* rhombohedral NbSeS in R3m: r2SCAN+rVV10 ΔE to next VB (same spin) 0.18 eV
* Ag2CuFeO4 in P2/m: r2SCAN+U ΔE to next VB (same spin) 0.10 eV
* K2TcI2Br4 in C2/m: r2SCAN+rVV10 ΔE to next VB (same spin) 0.00 eV
* tetragonal Na₂CaUS₄ in I4̄m2: r²SCAN ΔE to next VB (same spin) 0.07 eV
* monoclinic BaMgCrF₇ in P2₁/c: r2SCAN+U ΔE to next VB (same spin) 0.00 eV, ΔE to VB top of opposite spin 1.46 eV
* cubic MnRh₂Te₄ in Fd3̄m: r2SCAN+rVV10 ΔE to next VB (same spin) 0.00 eV
* orthorhombic K₂Co₂F₇ in Ama2: r2SCAN+U ΔE to next VB (same spin) 0.00 eV
* triclinic CsYFe₂Cl₈ in P1̄: r2SCAN+U+rVV10 ΔE to next VB (same spin) 0.86 eV
* monoclinic cobalt(II,III) sulfide in C2/m: r²SCAN ΔE to next VB (same spin) 0.32 eV
* orthorhombic BaSrNp₂O₆ in Cmmm: r²SCAN ΔE to next VB (same spin) 0.07 eV
* monoclinic LaCuF₅ in C2/c: r²SCAN ΔE to next VB (same spin) 0.65 eV
* Mg2VO2(BO3) in Pbam: r2SCAN+U ΔE to next VB (same spin) 0.00 eV
* triclinic C₁₂H₃₄Gd₂N₂O₂₆P₄ in P1̄: r2SCAN+rVV10 ΔE to next VB (same spin) 0.09 eV, ΔE to VB top of opposite spin 0.01 eV
* monoclinic Cs₂Li₂NpTe₄ in C2/m: r2SCAN+rVV10 ΔE to next VB (same spin) 0.09 eV
* FeVAsO6 in P42nm: r2SCAN+U ΔE to next VB (same spin) 0.00 eV
* orthorhombic Ba₃Cr₂TaO₉ in Ama2: r2SCAN+U ΔE to next VB (same spin) 0.08 eV
* Cs7Cu6F19 in P21/c: r²SCAN ΔE to next VB (same spin) 0.00 eV
* tetragonal Y₂MnO₂Se₂ in P4̄m2: r²SCAN ΔE to next VB (same spin) 0.19 eV
* triclinic TlHg₂PdF₈ in P1̄: r²SCAN ΔE to next VB (same spin) 0.00 eV
* Li4HfRuO6 in C2: r²SCAN ΔE to next VB (same spin) 0.60 eV
* trigonal ScThI₆ in P3̄1m: r2SCAN+rVV10 ΔE to next VB (same spin) 1.60 eV
* tetragonal K₂BaFeO₄ in I4̄: r2SCAN+U ΔE to next VB (same spin) 0.01 eV
* rhombohedral Cs₃EuF₆ in R3̄m: r²SCAN ΔE to next VB (same spin) 0.00 eV, ΔE to VB top of opposite spin 1.84 eV
* trigonal BiTiRuO₆ in P312: r²SCAN ΔE to next VB (same spin) 0.49 eV
* monoclinic K₃Ca₂MoO₆ in C2/m: r2SCAN+U ΔE to next VB (same spin) 1.61 eV
* monoclinic PuNbO₄ in C2/c: r²SCAN ΔE to next VB (same spin) 0.21 eV
* Rb2NaCrCl6 in Fm-3m: r2SCAN+U+rVV10 ΔE to next VB (same spin) 0.00 eV
* KRa2Ni2F9 in R3m: r2SCAN+U ΔE to next VB (same spin) 0.00 eV, ΔE to VB top of opposite spin 0.07 eV
* monoclinic MnAuO₃ in P2₁/m: r2SCAN+U ΔE to next VB (same spin) 0.07 eV
* monoclinic KNaV₄O₉·2H₂O in C2/c: r2SCAN+U ΔE to next VB (same spin) 0.01 eV
* monoclinic CoFeGe₂O₆ in C2/c: r2SCAN+U ΔE to next VB (same spin) 0.15 eV
* triclinic LiFe(AsO₄)(CO₃) in P1: r2SCAN+U ΔE to next VB (same spin) 0.11 eV